Calculated properties

HCHO adsorbed on Rh(100) was studied in detailed balance with unit sticking on optB88-vdW//rev-vdW-DF2 (remark: the same calculation in rev-vdW-DF2 missed its lab check on binding energies), where its log10 of the desorption rate constant in s⁻¹ (200 °C) equals 2.3, its log10 of the desorption rate constant in s⁻¹ (300 °C) equals 4.9 and its log10 of the desorption rate constant in s⁻¹ (400 °C) equals 6.7.
polar orthorhombic (Pca21) HfO$_{2}$ with Ce on 6.25% of the cation sites (ε$_{xx}$ = ε$_{yy}$ = +3% referred to the polar phase's (001) plane, this phase's own lowest-energy orientation, one SQS realization, Hf$_{30}$Ce$_{2}$O$_{64}$) was studied in r²SCAN (remark: not checked against measurements), where its shortest edge of the pseudocubic cell equals 4.980 Å, its middle edge of the pseudocubic cell equals 5.210 Å and its longest edge of the pseudocubic cell equals 5.426 Å.
Within r²SCAN, a Si–Mg defect pair (Si$_\text{Ga}$–Mg$_\text{Ga}$) in cubic GaP (charge 0, Cs symmetry, local vibrational mode: the 3rd highest of 4 found about its light atoms) is found to have a share of the mode's kinetic energy (on the defect's Si) of 0.54, a share of the mode's kinetic energy (on a P 2.30 Å from the defect's Si, the higher in share of 2 such) of 0.19, a share of the mode's kinetic energy (on a P 2.30 Å from the defect's Si, the lower in share of 2 such) of 0.18 and an angle of the motion from a ⟨110⟩ direction (for the defect's Si) of 1 degrees.
TiSi$_{2}$ (space group Cmcm) (C49 structure, axes a < c < b, uniaxial tension along [010], other stresses relaxed) was studied in r²SCAN, where its strain energy (at 15% tensile strain) equals 129.6 meV/atom, its strain energy (at 17.5% tensile strain) equals 169.1 meV/atom, its strain energy (at 20% tensile strain) equals 211.6 meV/atom, its strain energy (at 22.5% tensile strain) equals 256.5 meV/atom, its strain energy (at 23.8% tensile strain) equals 279.9 meV/atom and its strain energy (at 25% tensile strain) equals 302.0 meV/atom.
interstitial H near the HfO$_{2}$/In-terminated InAs(001) interface (1.8 Å into the InAs from interface 1, the upper cation-terminated (001) face of InAs against HfO2, bonded to 1 O at charge +1, bonded to 1 In at charge -1) was studied in r²SCAN (remark: one site in one model; its depth differs with its charge; the same calculation in HSE06 missed its lab check), where its effective correlation energy U (charge 0) equals -2.17 eV.
CdTe (F-43m) with Li on 3.12% of the Cd sites (4.5×10²⁰ cm⁻³) (periodic array of neutral dopants, at the undoped r2SCAN+rVV10 lattice) was studied in r²SCAN (remark: not checked against measurements), where its change from spin-orbit coupling in the Fermi level's depth in the band (undoped host with as many holes in rigid bands) equals 0.107 eV.
Si2H6 adsorbed on Si-terminated MnP-type RhSi(011) (axes b < a < c) precovered with 8.8 Cl per nm² (1.58 nm² cell) was studied in rev-vdW-DF2 (remark: this method missed its lab check on clean surfaces; an adsorbed state may be short-lived; it binds differently on the clean surface), where its change in adsorption energy from the clean surface (positive if weaker) equals 0.55 eV.
W in an interstitial position (W$_\text{i}$) in wurtzite GaN (charge +2, spin 1, about Cs symmetry, nucleus: Ga with 3 N at 1.87 to 2.09 Å, 1 W at 2.38 Å and 5 Ga at 2.45 to 2.72 Å, part of the defect, 2.38 Å from the atom with the most spin) was studied in r²SCAN on HSE06 geometries (remark: the isotropic part lacks core polarization; in a test radical the isotropic part was over 25% off the all-electron value), where its isotropic ⁶⁹Ga hyperfine coupling a equals -227 MHz and its axial ⁶⁹Ga hyperfine coupling b (A∥ = a + 2b) equals -5.34 MHz.
Within G0W0@ωB97X-D3(BJ)//ωB97X-D3(BJ), gaseous Sb(CF3)Cl2 (name: dichloro(trifluoromethyl)antimony) (remark: not checked against measurements) is found to have a binding energy of occupied level 8 (counted from the highest, with levels of like energy grouped) of 15.4 eV, a binding energy of occupied level 9 (counted from the highest, with levels of like energy grouped) of 16.0 eV, a binding energy of occupied level 10 (counted from the highest, with levels of like energy grouped) of 17.0 eV, a binding energy of occupied level 11 (counted from the highest, with levels of like energy grouped) of 17.8 eV, a binding energy of occupied level 12 (counted from the highest, with levels of like energy grouped) of 20.2 eV and a binding energy of occupied level 13 (counted from the highest, with levels of like energy grouped) of 20.3 eV.
the reaction AlCpI2* → AlCpI* + I* on Al/Cu-terminated θ-CuAl2(101) was studied in RPBE//rev-vdW-DF2 (remark: this method puts whole depositions too far uphill), where its reaction energy (each species adsorbed separately) equals 0.00 eV.
Within DD-r²SCAN, a vacancy–Si defect pair (Va$_\text{B}$–Si$_\text{B}$) in zinc-blende BN (energetically preferred configuration in each charge state) (remark: not checked against measurements) is found to have a lowest principal value of the elastic dipole (positive if it expands the crystal) (charge -1, Fermi level at the valence band top) of 12.8 eV, a middle principal value of the elastic dipole (positive if it expands the crystal) (charge -1, Fermi level at the valence band top) of 24.4 eV and a highest principal value of the elastic dipole (positive if it expands the crystal) (charge -1, Fermi level at the valence band top) of 25.3 eV.
Within LC-ωPBE, a dangling bond on an N atom bonded to three Ga, near Si$_{3}$N$_{4}$/polar-Al$_{0.25}$Ga$_{0.75}$N interfaces (0.9 Å into the Al0.25Ga0.75N from interface 2, the N face, (000-1), of Al0.25Ga0.75N against Si3N4, total charge 0, reaction: N• + H2 → N-H + H) (remark: one path at one site in one model; not checked against measurements) is found to have a reaction energy from separated reactants to separated products of -0.36 eV.
A top In atom (originally bonded to 3 O and 3 F) carrying 1 en (en = ethylenediamine) on fluorine-terminated bixbyite-type In$_{2}$O$_{3}$(111) with a F surface density of 3.4 nm⁻² (A = 1.78 nm² per surface cell) was studied in r²SCAN+rVV10, where its Bader charge of the In atom equals 1.97 e, its total Bader charge of the ligands equals 0.32 e, its outward displacement of the In atom equals 0.20 Å, its length of the In atom's shortest bond to the surface equals 2.12 Å and its number of the In atom's remaining bonds to the surface equals 6.
Within PBEsol on HSE06 geometries, a Li–C defect pair (Li$_\text{Al}$–C$_\text{N}$) in wurtzite AlN (space group P6$_{3}$mc) (charge -2, spin 1/2, about C3v symmetry, nucleus: Al with 4 N at 1.90 to 1.94 Å, 2.8 Å from the atom with the most spin) is found to have a quadrupole coupling eQVzz/h of ²⁷Al of 5.03 MHz and a net spin on the atom (in its Voronoi cell) of 0.013 electrons.
Within HISS + one-dimensional multiphonon theory with HSE06 coupling, a Zr–Zr defect pair (Zr$_\text{Si}$–Zr$_\text{Si}$) in alpha-quartz SiO$_{2}$ (space group P3$_{2}$21) (total magnetic moment 0 μB for q = 0 and 1 μB for q = -1, metastable configuration at q = 0) (remark: the same atoms are lower as another defect; the pair isn't bound at some charges; the carrier changes its orbital on the way; such values missed their lab check badly, and real capture can be far faster) is found to have a direct multiphonon capture cross-section at 300 K (electron capture at charge 0) of 7.9e-15 cm².
A Ti–P defect pair (Ti$_\text{Hf}$–P$_\text{Si}$) in HfSiO$_{4}$ (space group I4$_{1}$/amd) (charge -3, spin 1, about C1 symmetry, nucleus: Si with 4 O at 1.60 to 1.63 Å, 3.49 Å from the atom with the most spin) was studied in PBEsol on HSE06 geometries (remark: the isotropic part lacks core polarization), where its isotropic ²⁹Si hyperfine coupling a equals -6.33 MHz and its axial ²⁹Si hyperfine coupling b (A∥ = a + 2b) equals -0.33 MHz.
Within optB88-vdW//rev-vdW-DF2, the reaction SiH$_{2}$Cl$_{2}$* → SiHCl$_{2}$* + H* on Si-terminated NbSi$_{2}$(10$\bar{1}$2) precovered with 7.8 CH$_{3}$ per nm² (lateral cell area: 1.53 nm²) (remark: the same calculation in rev-vdW-DF2 missed its lab check on clean surfaces' barriers; the surface itself rearranges; the layer rearranges into a higher form than its reference, and a lower one may exist; may include a further rebuilding of the surface; the barrier may be far too high, as the top wasn't joined to the reactant; any barrier to entering the layer is left out; no saddle, as the path falls straight to the products) is found to have an energy of the proposed path's top relative to the gas-phase reactant of 0.54 eV.
An O atom (bonded to 2 Ga and 3 Zn at 1.93 to 2.30 Å) in amorphous Ga-Zn mixed oxide with a molar Ga-to-Zn ratio of 2:1 (quenched, defect-free, sample ID 8) was studied in LAK on r²SCAN geometries (remark: such values missed their lab check; a learned potential made the glass), where its quadrupole coupling C_Q of ¹⁷O equals 1.89 MHz.
A C atom (in CH2O; bonded to 2 H and O, and to Ir of the surface) of the adsorbed product of the step OMe* → H2C=O* + H* (earlier: OMe is adsorbed alone) on pristine iridium (111) substrate (adsorbed at an areal density of 0.98/nm²) was studied in PBEsol ΔSCF on r²SCAN+rVV10 geometries (remark: not checked against measurements; the product may have lower forms), where its core-level C 1s binding-energy shift (relative to C bonded to 3 H and O in gaseous MeOH, after adding the adsorbate-free surface's work function) equals -2.38 eV.
Within rev-vdW-DF2, an ordered monolayer of the carboxylic acid C19H38O2 (R-COOH → RCOO* + ½ H2, R = octadecyl) on adsorbate-free NiAl(110) (Γ = 4.33 molecules nm⁻², 1/cell) (remark: not checked against measurements) is found to have a reaction energy per molecule (from the uncoated surface and the gas, negative if favourable) of -3.00 eV, a reaction energy per area (from the uncoated surface and the gas, negative if favourable) of -13.0 eV/nm² and a work function of the uncoated surface of 4.90 eV.
Within r²SCAN, a substitutional Mg impurity at the Ge site (Mg$_\text{Ge}$) in α-quartz GeO$_{2}$ (total magnetic moment 0 μB for q = 0 and 1 μB for q = -1, metastable configuration at q = -1) (remark: it has rearranged away from the named sites; from an extrapolated curve; such values missed their lab check) is found to have a relaxation energy (charge -1, from the geometry of charge 0) of 2.10 eV.
lone Pb adatom on a suspended h-BN sheet, one layer thick, with a tetravacancy of one N and its three neighbours, its 6 edge atoms each saturated with one H (at the top of the penetration barrier) was studied in r²SCAN+rVV10, where its shortest Pb-B distance equals 2.92 Å and its deformation energy of the sheet equals 1.01 eV.
Within HSE06 on r²SCAN geometries, an O atom (bonded to 1 In, 2 Ga and 1 Zn; to 1 In, 1 Ga and 2 Zn without the defect; 3.72 Å from the defect) at an O vacancy (charge +2; the missing O was bonded to 2 Ga and 1 Zn; nearest metals Ga at 2.0 Å, Zn at 2.5 Å, Zn at 3.1 Å, Ga at 3.2 Å and Zn at 3.4 Å) in amorphous In-Ga-Zn oxide (In:Ga:Zn = 1:3:6) (remark: such values missed their lab check; a learned potential made the glass; includes a lasting rearrangement of the glass) is found to have a quadrupole coupling C_Q of ¹⁷O of 2.58 MHz.
The band of the antisymmetric N-C stretch of CH3 bonded to N (mixed with the rock of CH3 bonded to N; one mode per cell) at the reacting site before the step SiMe3* → SiMe2* + Me* (earlier: SiMe3(NMe2) dissociates at its bond to NMe2) on bare Ru(0001) (1.0 nm² cell) was studied in rev-vdW-DF2 (remark: not checked against measurements), where its infrared intensity (per cell, field normal to the surface) equals 0.0 km/mol.